| Crystal | Case | Theory | Remark | Result |
|---|---|---|---|---|
| α-cristobalite SiO2(101) with 4.9 single silanols per nm² | C atom (in C4H11OSi; bonded to 2 H, O and C) of the adsorbed product of the step O-H* + SiMe3(OEt) → O-SiMe2(OEt)* + CH4, coverage 0.61 per nm² | r²SCAN on r²SCAN+rVV10 geometries | the product may have lower forms | Bader effective charge of carbon in the ground state 0.50 e; Bader charge on core-ionised C, counting the hole's positive charge -0.58 e; Bader electrons gained by the adsorbate upon core-hole creation (overestimates the charge transfer) 0.08 |
| bare Ir(111) slab | C atom (in C14H17Ru; bonded to 3 H and C; 4.9 Å above the adsorbate-free surface's top heavy atom) of reacted Ru(EtCp)2 (split into C14H17Ru (on Ir) and H (on Ir)), surface concentration Γ = 0.98 nm⁻² | r²SCAN on r²SCAN+rVV10 geometries | other products may be lower; the hole is probably overscreened in this small cell; a charge-transfer final state, so the main line may lie higher | Bader charge on core-ionised C, counting the hole's positive charge -1.11 e; Bader electrons gained by the adsorbate upon core-hole creation (overestimates the charge transfer) 0.74 |